DFT results

## TiCaO2Cl2 (Pmm2)
LDA results
remark: doubtful
harmonic mean of the directional hole effective masses: 1.739 mₑ

## 1T-VCl2 (P-3m1)
PBE+D3(BJ) results
remark: not the ground state
bulk modulus B: 28 GPa
experimental value: bulk modulus = 22.5 GPa

## AlInCu2O4 (P-3m1), +1.2% uniaxial strain along [1-100]
MACE-MPA-0+D3(BJ) (machine-learned potential) results
ΔE vs. the undeformed cell: 0.709 meV/atom
uniaxial stress (tension positive): 1.574 GPa

## Mn2SSe (C2/m), -0.8% uniaxial strain along [001]
PET-OMat-S (machine-learned potential) results
mean atomic volume: 17 Å³ per atom

## W2ZrN3 (C2/m)
WC results
remark: doubtful: it includes the strain energy of another functional's geometry
formation energy: -0.6 eV per atom

## GeBiSbTe4 (Cm)
rev-vdW-DF2 results
calculated Eg: 0.3 eV
experimental value: GeBiSbTe4 (trigonal, R-3m): band gap = 0.2 eV

## thallium bismuth selenide (TlBiSe2) (R-3m)
LAK results
mean atomic volume: 32 Å³ per atom

## YScN2 (C2/m), +1.6% uniaxial strain along [100]
HSE06 results
remark: doubtful: the step to a band edge, which was taken from another method's bands, may not hold here
calculated Eg: 0.9 eV

## Pb5STe4 (I4/mmm), -1.5% uniaxial strain along [100]
PET-OMAD-S (machine-learned potential) results
mean atomic volume: 32 Å³ per atom

## WZrNa2S4 (P-6m2)
PET-OMAD-S (machine-learned potential) results
bulk modulus B: 68 GPa

## PtFe2Pd3O8 (P-1)
PBE+U results
largest on-site spin moment: 4.200 Bohr magnetons

## SnZnCdO4 (Pmma)
SevenNet-0 (machine-learned potential) results
mean atomic volume: 13 Å³ per atom